First-principles data

At the HSE06 on r2SCAN+rVV10 geometries level, wurtzite AlN co-doped with Ca (8.33% of cation sites) and Ti (8.33% of cation sites) ((0001) film at -1% biaxial strain, one quasi-random Al40Ca4Ti4N48 cell, uniform polarization reversal through the layered hexagonal structure) shows a calculated band gap (at the transition state) of 2.19 eV.
According to r2SCAN+rVV10, Sr-Ge codoped zincblende GaN with 12.5% and 12.5% of the cations replaced, respectively (stress-free, one quasi-random Ga36Sr6Ge6N48 cell) (remark: the same calculation in HSE06 missed its lab check) has a calculated band gap (counting any defect levels) of 1.01 eV.